Formula, Symmetry, Case, Functional, Result
NaInO2, R-3m, temperature: 300, "Boltzmann equation in PET-MAD, on a structure that the potential relaxed and DFT didn't", "off-diagonal fraction κ_OD/κ_L at 300 K (phonon Boltzmann transport, MLFF) 1.86 %; τ_4ph⁻¹/τ_tot⁻¹ for heat-carrying phonons at T = 300 K (machine-learned potential, Boltzmann equation) 8.2 %; phonon MFP at 50% of cumulative κ_L at 300 K from the Boltzmann transport equation with an MLIP 27.5 nm; 300 K lattice thermal conductivity (LTC) along a from the Peierls–Boltzmann equation using a machine-learned potential 13.61 W/m-K; MLIP-BTE κ_l ∥ b at 300 K 13.61 W/m-K; lattice thermal conductivity along the c axis at 300 K (BTE, MLIP) 5.52 W/m-K"
CaTi3In2, P4/mmm, -, r2SCAN meta-GGA, heat of formation -0.3 eV/atom